Simulation summary

1. tetragonal La2Hf2O5Se2 (space group I4/mmm, #139): MACE-MPA-0 (machine-learned potential) elastic constant C44 36.15 GPa, Poisson's ratio (Hill average) 0.286, longitudinal speed of sound in a polycrystal 4.852 km/s, transverse speed of sound in a polycrystal 2.657 km/s, elastic Debye temperature 331.3 K
2. tetragonal Y2RuNi (space group P4/mmm, #123): MACE-MPA-0 (machine-learned potential) volume 19.8 Å³/atom
3. tetragonal CaCdCu (space group P4/nmm, #129): TM (remark: doubtful: it includes the strain energy of another functional's geometry) energy of formation -0.05 eV/atom
4. trigonal LuNi2P2 (space group P-3m1, #164): LDA (remark: doubtful: it includes the strain energy of another functional's geometry) energy of formation -1.00 eV/atom
5. KNa4Br5 (space group R-3m), on the lattice of KNa4Cl5: DD-r2SCANH+SOC theoretical smallest direct gap 7.490 eV
6. tetragonal CoSi2 (space group I4/mcm, #140), external pressure of 3 GPa: optB88-vdW density of states within about 0.2 eV of the Fermi level 0.345 states/eV per atom
7. A-La2O3, sheared by +3.6% between the [0001] and [11-20] axes: G0W0+BSE (remark: doubtful) binding energy of the lowest direct exciton 0.531 eV, refractive index at 589 nm with excitons 2.177; vs experiment: unstrained La2O3 (P-3m1): refractive index = 1.89 (at 2000 nm)
8. tetragonal Ca2HfS4 (space group I4/mmm, #139): LDA volume 23.1 Å³/atom
9. orthorhombic CuAg (space group Pmmn, #59): HSE (remark: doubtful: it includes the strain energy of another functional's geometry) energy of formation 0.10 eV/atom
10. rhombohedral Sr2PdSe (space group R-3m, #166), lattice fixed to that of Ba2PdSe: B1WC theoretical smallest direct gap 1.282 eV
11. orthorhombic Ge2C (space group Imm2, #44): GFN1-xTB (tight binding) volume 16.1 Å³/atom
12. monoclinic CaHfGeO5 (space group C2/c, #15), (001) in-plane biaxial strain of +2%: r²SCAN longest distance from Ca to its first shell of neighbours 2.740 Å, strain normal to the (001) plane -1.455 %